First-principles data

| Compound | Symmetry | Case | Method | Result | observed |
|---|---|---|---|---|---|
| Cd2MgSeTe2 | P3m1 | - | HSE | theoretical bandgap energy 1.35 eV | - |
| wurtzite BP | - | - | LDA | theoretical bandgap energy 0.79 eV | BP (F-43m): band gap 2.02 eV |
| YLuTa₂O₈ | #5 | ε_biax = +1.2% in the (001) plane | GGA-PBE | m_h* (harmonic average over directions) 1.861 m_e; strain energy 2.208 meV per atom; mean in-plane stress (negative in compression) 2.483 GPa | - |
| YScSb₄ | #38 | ε_biax = -2.4% in the (100) plane | GGA-PBE | longest Sc bond length in the first coordination shell 3.237 Å | - |
| Mg₄SnSiO₈ | #156 | - | r²SCAN | length of lattice vector a 6.014 Å; c-axis lattice parameter 5.013 Å; calculated density 3.935 g/cm3; average nearest-neighbor distance ⟨d_NN⟩ 1.857 Å | - |
| Pd₂GeSi | #31 | -3% (010) biaxial strain, out-of-plane dimension fixed | GGA-PBEsol | theoretical bandgap energy 0.00 eV | - |
| cubic CsMnF₃ | #221 | - | CHGNet 0.3.0 (machine-learned potential) | Hill-averaged shear modulus G_H 21.88 GPa; polycrystalline Young's modulus (Hill) 58.93 GPa; isotropic Poisson ratio (VRH) 0.346; polycrystalline longitudinal sound velocity 4.383 km s⁻¹; v_t (polycrystal) 2.124 km s⁻¹; θ_D^el 277.7 K | - |
| Na₂CuBiF₆ | #123 | - | GGA-PBEsol | electronic DOS in a window of about ±0.2 eV centered on the Fermi energy 0.111 states/eV per atom | - |